{"compound": "HfZr2TiS8", "space_group": "Amm2", "method": "PBEsol", "theoretical band gap [eV]": 0.75}